DFT results

Ta2WSe4Te2 [P3m1], neutral B interstitial, 36-atom cell / DFT-HSE06 (remark: doubtful: the cells may differ in a second way, such as a distortion that only some of them made, so their differences needn't come from the stated change) / density of states within about 0.4 eV of the Fermi level: 0.352 states/eV per atom